compound  space group  case  theory  strain energy [meV per atom]  σ_uniaxial (tensile > 0) [GPa]
hexagonal C40 TiSi₂  -  +0.5% uniaxial deformation along [11̄00]  PET-OMat-S (machine-learned potential)  0.259  1.202
tetragonal Pd₆ZrLa  P4/mmm  +0.75% uniaxial deformation along [100]  MACE-MPA-0 (machine-learned potential)  0.494  1.196